DFT results

Within RPBE//rev-vdW-DF2, Si₃H₈(ads) → SiH₃SiH₂SiH₂(ads) + H(ads) on Si-terminated tetragonal MoSi₂(112), PF₃-precovered at 4.0 nm⁻² (A = 1.24 nm²) (remark: the surface itself rearranges; the layer rearranges into a lower form than its reference; an adsorbed state may be short-lived; the layer has a lower arrangement that the search missed; counts from the reactant's rearranged layer; the top may be too high, as its layer is in a higher form than the reactant's; the search may have missed a lower arrangement of the layer; the reactant is unbound in this method, so this means little) is found to have an E_TS − E_IS, with the adsorbed reactant as initial state of 0.49 eV. A Cd-on-Ga substitution next to an As-on-N substitution in wurtzite GaN (P6₃mc) (most stable geometry for each charge state) was studied in HSE06 (remark: the pair may not be bound; not checked against measurements), where its formation energy relative to the unstrained crystal at -1.5% hydrostatic volume strain, charge -1, Fermi energy at the valence band edge equals 475 meV, its formation energy relative to the unstrained crystal at +1.5% hydrostatic volume strain, charge -1, Fermi energy at the valence band edge equals -464 meV, its formation enthalpy change of the defect in charge state -1 with -2% equibiaxial strain in the (001) plane, Fermi energy at the valence-band edge equals 985 meV, its formation enthalpy change of the defect in charge state -1 with +2% equibiaxial strain in the (001) plane, Fermi energy at the valence-band edge equals -1112 meV, its E_form(ε = -1%) − E_form(ε = 0), uniaxial σ ∥ [100], q = -1, E_F = E_V, lowest-energy orientation equals 127 meV and its E_form(ε = +1%) − E_form(ε = 0), uniaxial σ ∥ [100], q = -1, E_F = E_V, lowest-energy orientation equals -205 meV. Within rev-vdW-DF2, Hf(HCl)Cp2(NH)Cl adsorbed on Hf/N-terminated HfN(100) (remark: this method missed its lab check; an adsorbate's ring lies on the surface, and has nearly left its metal) is found to have a formation energy (reference states: Hf(s), CH₄(g), HCl(g), NH₃(g), H₂(g)) of 4.58 eV. A Zn atom (bonded to 4 O; 2.44 Å from the defect) at an O vacancy holding two H (charge +2; as one H on metal and a hydroxyl; the missing O was bonded to 4 In; nearest metals In at 2.2 Å, In at 2.2 Å, In at 2.5 Å, Zn at 3.0 Å and In at 3.1 Å) in amorphous 2:1:3 indium-gallium-zinc oxide was studied in HSE06 on r²SCAN geometries (remark: such values missed their lab check; a learned potential made the glass; includes a lasting rearrangement of the glass), where its ⁶⁷Zn quadrupole coupling C_Q (eQV_zz/h) equals -22.4 MHz. Within LAK on r²SCAN geometries, Be-doped InAlP₂ (P-4m2, 3.12% of In sites substituted, 3.4×10²⁰ cm⁻³) (non-SOC calculation, ordered alloy host at its undoped r2SCAN lattice constants, periodic neutral impurity array) (remark: the same calculation in HSE06 missed its lab check) is found to have a Drude optical mass parallel to c for the rigid valence bands of the undoped host with the same number of holes of 0.749 m_0 and a rigid-band in-plane (⊥ c) optical effective mass of the undoped host at the same hole density of 0.591 m_0. Within ωB97M-V/SMD//B3LYP-D4, the first transition state in the aqueous cleavage of the Si-As bond of SiH2(OH)-AsH2 (a cluster model of arsenic-doped silicon) by OH⁻ with N(CH3)4⁺ (3 further explicit waters, etchant at 1 mol/L, its parts already together, associative path; at this point: Si-O forms and H transfer) is found to have a WBI(Si–As_leaving) of 0.89, an IAO charge on the central Si atom of 0.99 e, a partial charge on the leaving arsenic from intrinsic atomic orbital analysis of -0.16 e and a bond order (Wiberg) of the nascent Si–O bond of 0.26. Within r²SCAN on HSE06 geometries, a Si-on-Al substitution next to a C-on-O substitution in alpha-Al₂O₃ (charge 0, spin 1/2, about C1 symmetry, nucleus: Al with 5 O at 1.86 to 2.04 Å and 1 C at 2.00 Å, 2.0 Å from the atom with the most spin) (remark: the isotropic part lacks core polarization) is found to have an isotropic component of the aluminum-27 hyperfine interaction of 29.0 MHz and a ²⁷Al dipolar hyperfine coupling b (A_∥ = a_iso + 2b) of 4.84 MHz. Li on Si's site in Si2CN4 (Aea2) was studied in DD-RSH-CAM, where its zero-phonon transition energy for electron capture by the q = -2 defect equals 3.90 eV, its relaxation energy for electron capture in charge state -2 equals 0.82 eV, its average phonon energy for electron capture in charge state -2 equals 115 meV, its lower limit of the Huang-Rhys parameter for electron capture at q = -2 equals 7.1, its classical ΔE_b for nonradiative electron capture at charge -2 equals 2.92 eV and its emission peak energy for radiative electron capture in charge state -2 equals 3.09 eV.